α-cristobalite SiO2(101) slab bearing 4.9 single silanols (≡Si-OH) per square nanometer of surface, band of the bend of OH bonded to Hf and Si (one mode per cell) at the reacting site after the step Ga-O-H* + HfCl4 → Ga-O-HfCl3* + HCl (earlier: GaMe3 binds at O-H and loses Me as CH4, then H2O replaces the grafted group's Me with OH, releasing CH4 (twice)), 1.6 nm² cell by r2SCAN+rVV10 (remark: the product may have lower forms) => participation of the named motion in the band 67 %